Calculated properties

At the rVV10 level, CoNi2 (P-3m1) (remark: doubtful: it includes the strain energy of another functional's geometry) shows a formation enthalpy of 0.02 eV atom⁻¹.